Task: estimate the PBEsol at r2SCAN's lattice result for P on Si's site next to Ti on Si's site in 4H-SiC (P63mc) (4H polytype, charge +1, C1 symmetry).
Answer: interatomic distance d_P–C from the defect P, averaged over 4 adjacent C atoms 1.810 Å